Simulation summary

trigonal AgNiSb2 (P-3m1) by PBEsol (remark: without LO-TO splitting) => top optical phonon 197 cm⁻¹
monoclinic Cs2Li2Cd2Te3Se (C2) by r²SCAN+D3(BJ)-ATM (remark: without LO-TO splitting) => top optical phonon 310 cm⁻¹
monoclinic Na2HfBr2I4 (C2/m) by HSE06 (remark: without LO-TO splitting) => top optical phonon 192 cm⁻¹
tetragonal HfSnO4 (I41/amd) by BEEF-vdW (remark: without LO-TO splitting) => top optical phonon 810 cm⁻¹
rhombohedral CsK2RhCl6 (R-3), under an applied pressure of 6 GPa by SevenNet-0 (machine-learned potential) (remark: without LO-TO splitting) => top optical phonon 300 cm⁻¹
chloromagnesite (magnesium dichloride) by r²SCAN+D3(BJ) (remark: without LO-TO splitting) => top optical phonon 351 cm⁻¹
rhombohedral Lu2SiS (R-3m), in the Sc2SiS lattice by HSE06 (remark: without LO-TO splitting) => top optical phonon 390 cm⁻¹
Sr2ZnCdO2S2 (Cm) by SevenNet-0 (machine-learned potential) (remark: without LO-TO splitting) => top optical phonon 480 cm⁻¹